DFT-LDA gives In2NAs (P-4m2) a cell volume per atom of 20.8 Å³/atom.
LAK predicts that Hf2VN3 (P-3m1) (+2.4% biaxial strain in the (11-20) plane, other dimensions held) has an average DOS within approximately ±0.4 eV of the Fermi level of 0.421 states/eV per atom.
r²SCAN predicts that NaZnCO3F (P-6m2) (at 6 GPa) has a cell volume per atom of 10.5 Å³/atom.
DFT-LDA predicts that TaVO4 (Cmmm) (+1.6% biaxial strain in the (001) plane) has a calculated band-gap energy of 0.00 eV.
GGA-PBEsol gives La2CrN2O2 (P-6m2) (at 3 GPa) an average DOS within approximately ±0.2 eV of the Fermi level of 0.182 states/eV per atom, a degree of spin polarisation around EF of 44.93 % and a largest local magnetic moment (spin contribution) of 1.947 Bohr magnetons.
GGA-PBEsol predicts that Mn3Ru3AsP2 (P-6) has a calculated density of 8.409 g/cm³, an average nearest-neighbor distance ⟨dNN⟩ of 2.415 angstrom, a unit cell dimension a of 6.315 angstrom, a cell length c of 3.459 angstrom and a mean distance d_avg of the 4 nearest atoms from the Ru site of 2.377 angstrom.
GW (G0W0@PBE) predicts that ordered Ga0.25Al0.75P0.5As0.5 (Pm) has a calculated min. direct gap of 2.057 eV.
PET-OMat-S (machine-learned potential) predicts that TiSiC2 (P3m1) has a heat of formation of -0.16 eV/atom.